DFT results

Calculations on Zn3SeTe2 [I4/mmm] with PET-OMAD-S (machine-learned potential) yield a volume of 21.4 Å³ per atom.
Calculations on monoclinic GeSi2N4 [Pm, monoclinic] with DFT-PBE yield a hole mass (harmonic mean over directions) of 1.171 m_e.
With DFT (LDA), we obtain for LiNbO3-type InFeO3 (remark: not the ground state; doubtful: it includes the strain energy of another functional's geometry) an energy of formation of -1.56 eV per atom.
Calculations on InGaCdO4 [R3m] (on the lattice of InGaZnO4) with DFT-PBEsol yield a calculated band gap of 1.03 eV.
With PBE+D3(BJ), we obtain for hexagonal WMoS2Se2 [P-6m2, hexagonal] (remark: doubtful) a static permittivity of 13.5.
With vdW-DF-cx, we obtain for orthorhombic La2ScTa [Pmm2, orthorhombic] an energy of formation of 0.45 eV per atom.
Calculations on tetragonal Au2ZnSiS4 [I-42m, tetragonal] (pressure: 4 GPa) with DFT-PBEsol yield a volume of 19.1 Å³ per atom.
With DFT-r2SCAN, we obtain for orthorhombic ordered PtGe0.5Si0.5 [Pmc21, orthorhombic] a density of states within about 0.2 eV of the Fermi level of 0.230 states/eV per atom.
Calculations on 2H-carborundum (under biaxial strain of -0.75% in the (10-10) plane) with HSE06@PBE yield a calculated band gap of 3.18 eV. In the lab, unstrained SiC (2H, P63mc) shows a band gap of 3.3 eV (indirect).
Calculations on orthorhombic GaB2P3 [Cmc21, orthorhombic] (under biaxial strain of +2.4% in the (100) plane) with PBE+D3(BJ) yield a volume of 14.9 Å³ per atom.
Calculations on orthorhombic ordered GaP0.4As0.6 [Imm2, orthorhombic] with rSCAN yield a hole mass (harmonic mean over directions) of 0.183 m_e.
Calculations on cubic Ti4CN3 [Pm-3m, cubic] (pressure: 2.5 GPa) with BLYP yield a density of states within about 0.2 eV of the Fermi level of 0.410 states/eV per atom.